First-principles data

## hydroxylated (001) surface of monoclinic ZrO2 with 7.5 bridging OH groups per nm², Ta atom (in C8H24N4Ta; bonded to 4 N, and to 2 O of the surface) of the adsorbed product of the step O-H* + Ta(NMe2)5 → O-Ta(NMe2)4* + HNMe2, coverage 0.93 × 10¹⁴ cm⁻²
r2SCAN+rVV10 results
remark: the product may have lower forms
shortest bond length Ta-N: 2.02 Å
longest bond length Ta-N: 2.16 Å
shortest bond length Ta-O (to the surface): 2.01 Å
longest bond length Ta-O (to the surface): 2.12 Å
height above the adsorbate-free surface's top heavy atom: 1.5 Å

## bare cubic TaN(100), distorted, surface Ta atom (bonded to 5 N, and to O of the adsorbate; 0.4 Å below the adsorbate-free surface's top heavy atom) beside intact adsorbed OH, coverage 0.65 per nm²
r2SCAN+rVV10 results
remark: the thin slab distorts; the surface is metastable, as it has a lower form
shortest bond length Ta-N: 2.19 Å
longest bond length Ta-N: 2.36 Å
bond length Ta-O (to the adsorbate): 1.94 Å